First-principles data

Within scalar-relativistic r²SCAN, the isolated neutral Ar–Ca diatomic system (lowest of the calculated electronic states) is found to have an energy of the next electron configuration found above the lowest (0.8 Å apart) of 0.72 eV, an energy of the next electron configuration found above the lowest (0.9 Å apart) of 0.45 eV, an energy of the next electron configuration found above the lowest (1 Å apart) of 0.10 eV and an energy of the next electron configuration found above the lowest (1.1 Å apart) of 0.02 eV.
the isolated neutral Sr–Cs diatomic system (lowest of the calculated electronic states) was studied in scalar-relativistic r²SCAN, where its energy of the next electron configuration found above the lowest (3.25 Å apart) equals 0.38 eV, its energy of the next electron configuration found above the lowest (3.5 Å apart) equals 0.22 eV, its energy of the next electron configuration found above the lowest (3.75 Å apart) equals 0.02 eV, its energy of the next electron configuration found above the lowest (4 Å apart) equals 0.16 eV and its energy of the next electron configuration found above the lowest (4.4 Å apart) equals 0.39 eV.
the isolated neutral Be–Kr diatomic system (lowest of the calculated electronic states) was studied in scalar-relativistic r²SCAN, where its energy of the next electron configuration found above the lowest (0.35 Å apart) equals 0.19 eV, its energy of the next electron configuration found above the lowest (0.4 Å apart) equals 0.47 eV, its energy of the next electron configuration found above the lowest (0.45 Å apart) equals 0.52 eV, its energy of the next electron configuration found above the lowest (0.5 Å apart) equals 0.52 eV, its energy of the next electron configuration found above the lowest (0.6 Å apart) equals 0.40 eV and its energy of the next electron configuration found above the lowest (0.7 Å apart) equals 0.04 eV.
Within scalar-relativistic r²SCAN, an isolated pair of neutral Na and Zn atoms (lowest electronic state found) is found to have an energy of the next electron configuration found above the lowest (0.15 Å apart) of 0.80 eV, an energy of the next electron configuration found above the lowest (0.5 Å apart) of 0.49 eV, an energy of the next electron configuration found above the lowest (0.7 Å apart) of 0.65 eV, an energy of the next electron configuration found above the lowest (0.8 Å apart) of 0.31 eV, an energy of the next electron configuration found above the lowest (0.9 Å apart) of 0.69 eV and an energy of the next electron configuration found above the lowest (1 Å apart) of 0.50 eV.
an isolated pair of neutral S and Hf atoms (lowest electronic state found) was studied in scalar-relativistic r²SCAN, where its energy of the next electron configuration found above the lowest (1.4 Å apart) equals 0.39 eV, its energy of the next electron configuration found above the lowest (1.5 Å apart) equals 0.52 eV, its energy of the next electron configuration found above the lowest (1.6 Å apart) equals 0.57 eV, its energy of the next electron configuration found above the lowest (1.8 Å apart) equals 0.56 eV and its energy of the next electron configuration found above the lowest (2 Å apart) equals 0.47 eV.
Within scalar-relativistic r²SCAN, the isolated neutral Se–In diatomic system (lowest of the calculated electronic states) (remark: the basis may hold a barely bound electron too tightly) is found to have an energy of the next electron configuration found above the lowest (0.4 Å apart) of 0.88 eV.
Within scalar-relativistic r²SCAN, the isolated neutral Y–Ag diatomic system (lowest of the calculated electronic states) is found to have an energy of the next electron configuration found above the lowest (0.3 Å apart) of 0.67 eV, an energy of the next electron configuration found above the lowest (0.35 Å apart) of 0.02 eV, an energy of the next electron configuration found above the lowest (0.4 Å apart) of 0.77 eV, an energy of the next electron configuration found above the lowest (0.45 Å apart) of 0.18 eV, an energy of the next electron configuration found above the lowest (0.5 Å apart) of 0.21 eV and an energy of the next electron configuration found above the lowest (0.6 Å apart) of 0.47 eV.
Within scalar-relativistic r²SCAN, an isolated pair of neutral Kr and Tl atoms (lowest electronic state found) is found to have an energy of the next electron configuration found above the lowest (0.35 Å apart) of 0.46 eV, an energy of the next electron configuration found above the lowest (0.4 Å apart) of 0.79 eV, an energy of the next electron configuration found above the lowest (0.45 Å apart) of 0.54 eV, an energy of the next electron configuration found above the lowest (0.6 Å apart) of 0.45 eV, an energy of the next electron configuration found above the lowest (0.7 Å apart) of 0.39 eV and an energy of the next electron configuration found above the lowest (0.8 Å apart) of 0.28 eV.
Within scalar-relativistic r²SCAN, the isolated neutral Ca–Bi diatomic system (lowest of the calculated electronic states) is found to have an energy of the next electron configuration found above the lowest (0.35 Å apart) of 0.79 eV, an energy of the next electron configuration found above the lowest (0.4 Å apart) of 0.71 eV, an energy of the next electron configuration found above the lowest (0.45 Å apart) of 0.19 eV, an energy of the next electron configuration found above the lowest (0.5 Å apart) of 0.08 eV, an energy of the next electron configuration found above the lowest (0.6 Å apart) of 0.63 eV and an energy of the next electron configuration found above the lowest (0.7 Å apart) of 0.34 eV.
Within scalar-relativistic r²SCAN, the isolated neutral Na–Ir diatomic system (lowest of the calculated electronic states) is found to have an energy of the next electron configuration found above the lowest (1.8 Å apart) of 0.82 eV, an energy of the next electron configuration found above the lowest (2 Å apart) of 0.44 eV and an energy of the next electron configuration found above the lowest (2.2 Å apart) of 0.23 eV.
Within scalar-relativistic r²SCAN, an isolated pair of neutral P and Nb atoms (lowest electronic state found) is found to have an energy of the next electron configuration found above the lowest (0.2 Å apart) of 0.06 eV, an energy of the next electron configuration found above the lowest (0.25 Å apart) of 0.04 eV, an energy of the next electron configuration found above the lowest (0.3 Å apart) of 0.09 eV, an energy of the next electron configuration found above the lowest (0.35 Å apart) of 0.03 eV, an energy of the next electron configuration found above the lowest (0.4 Å apart) of 0.02 eV and an energy of the next electron configuration found above the lowest (1 Å apart) of 0.12 eV.
the isolated neutral Cu–Hf diatomic system (lowest of the calculated electronic states) was studied in scalar-relativistic r²SCAN, where its energy of the next electron configuration found above the lowest (0.4 Å apart) equals 0.44 eV, its energy of the next electron configuration found above the lowest (0.45 Å apart) equals 0.35 eV, its energy of the next electron configuration found above the lowest (0.5 Å apart) equals 0.53 eV, its energy of the next electron configuration found above the lowest (0.7 Å apart) equals 0.56 eV, its energy of the next electron configuration found above the lowest (0.8 Å apart) equals 0.64 eV and its energy of the next electron configuration found above the lowest (0.9 Å apart) equals 0.83 eV.
Within scalar-relativistic r²SCAN, an isolated pair of neutral Cu and Lu atoms (lowest electronic state found) is found to have an energy of the next electron configuration found above the lowest (1 Å apart) of 0.94 eV, an energy of the next electron configuration found above the lowest (1.1 Å apart) of 0.84 eV, an energy of the next electron configuration found above the lowest (1.2 Å apart) of 0.66 eV, an energy of the next electron configuration found above the lowest (1.3 Å apart) of 0.46 eV, an energy of the next electron configuration found above the lowest (1.4 Å apart) of 0.26 eV and an energy of the next electron configuration found above the lowest (1.5 Å apart) of 0.06 eV.
a system of two uncharged Ir atoms in free space (lowest of the calculated electronic states) was studied in scalar-relativistic r²SCAN, where its energy of the next electron configuration found above the lowest (2 Å apart) equals 0.41 eV and its energy of the next electron configuration found above the lowest (2.2 Å apart) equals 0.22 eV.
Within scalar-relativistic r²SCAN, the isolated neutral Cu–La diatomic system (lowest of the calculated electronic states) is found to have an energy of the next electron configuration found above the lowest (0.9 Å apart) of 0.75 eV, an energy of the next electron configuration found above the lowest (1.3 Å apart) of 0.98 eV, an energy of the next electron configuration found above the lowest (1.4 Å apart) of 0.89 eV, an energy of the next electron configuration found above the lowest (1.5 Å apart) of 0.75 eV, an energy of the next electron configuration found above the lowest (1.6 Å apart) of 0.62 eV and an energy of the next electron configuration found above the lowest (1.8 Å apart) of 0.37 eV.
Within scalar-relativistic r²SCAN, the isolated neutral O–Ti diatomic system (lowest of the calculated electronic states) is found to have an energy of the next electron configuration found above the lowest (0.4 Å apart) of 0.15 eV, an energy of the next electron configuration found above the lowest (0.45 Å apart) of 0.82 eV, an energy of the next electron configuration found above the lowest (0.6 Å apart) of 0.65 eV, an energy of the next electron configuration found above the lowest (0.7 Å apart) of 0.07 eV, an energy of the next electron configuration found above the lowest (0.8 Å apart) of 0.73 eV and an energy of the next electron configuration found above the lowest (1.2 Å apart) of 0.26 eV.